DFT results

When Tl₂MgO₄ [P4₁22, tetragonal] is calculated with DFT-r2SCAN, the K0 is 130 GPa.
When Ca₂MgO₃ [P3̄m1, trigonal] is calculated with DFT-r2SCAN, the K0 is 129 GPa.
When Gd₃Ga₅O₁₂ garnet is calculated with DFT-r2SCAN, the K0 is 173 GPa. Measurements on it find a bulk modulus of 171.9 GPa (garnet, single crystal, 298 K, Hill average of single-crystal constants, adiabatic, ultrasonic pulse).
We ran DFT-r2SCAN on LaAl4 [Imma] and found that its K0 is 71 GPa.
We ran DFT-r2SCAN on BiScSn₆O₁₆ [C2/m, monoclinic] and found that its K0 is 191 GPa.
We ran DFT-r2SCAN on Li2ZnGeS4 [Pc] and found that its K0 is 45 GPa.
We ran DFT-r2SCAN on La₅NSe₄ [C2/m, monoclinic] and found that its K0 is 75 GPa.
When Y₄GaTe₃ [P2/c, monoclinic] is calculated with DFT-r2SCAN, the K0 is 59 GPa.
We ran r²SCAN+rVV10 on LiCdAlTe₃ [C222₁, orthorhombic] and found that its K0 is 35 GPa.
We ran DFT-r2SCAN on Ba7LaZn4W4O24 [P-43m] and found that its K0 is 143 GPa.
We ran DFT-r2SCAN on CaMnC [P4/mmm] and found that its K0 is 73 GPa.
We ran r²SCAN+rVV10 on Hg2SiTe4 [I-4] and found that its K0 is 34 GPa.
When CdIn₃₁P₃₁Te [R3m, rhombohedral] is calculated with r²SCAN+rVV10, the K0 is 69 GPa.
When ZnSeO₃ [Pbca, orthorhombic] is calculated with DFT-r2SCAN, the K0 is 57 GPa.
We ran DFT-r2SCAN on Er₈Os₅Cu₃ [Pm3̄m, cubic] and found that its K0 is 122 GPa.
We ran DFT-r2SCAN on LiPd₄ [I4/m, tetragonal] and found that its K0 is 143 GPa.
We ran DFT-r2SCAN on Sr₃SnO [P6₃/mmc, hexagonal] and found that its K0 is 45 GPa.
We ran r²SCAN+rVV10 on K₂Pd₃Ge₃ [P4/nmm, tetragonal] and found that its K0 is 42 GPa.
We ran r²SCAN+U+rVV10 on Cs₂Ni₅Co₂O₆(AsO₄)₂ [P1̄, triclinic] and found that its K0 is 79 GPa.
When Pt₄Cu₃ [P6₃/mmc, hexagonal] is calculated with DFT-r2SCAN, the K0 is 225 GPa.
We ran DFT-r2SCAN on Li₄MgZr₃N₆ [R3̄m, rhombohedral] and found that its K0 is 154 GPa.
We ran DFT-r2SCAN on Sc4Hf3O12 [P-1] and found that its K0 is 197 GPa.
We ran DFT-PBEsol on BiCu₂O₄ [I4₁/a, tetragonal] and found that its K0 is 148 GPa.
We ran r²SCAN+rVV10 on Ga4As2S3 [Cmc21] and found that its K0 is 46 GPa.